compound; space group; system; functional; result
RuCo2NiSi8; P4/mmm; at 2 GPa; PBEsol; near-Fermi-level density of states (DOS, window half-width ≈ 0.4 eV) 0.349 states/eV per atom
cubic Ag2O; Pn-3m; +1.6% biaxial strain in the (001) plane, other dimensions held; PBEsol; minimum optical phonon frequency ω_min at the Γ point (imaginary modes negative) 43.29 1/cm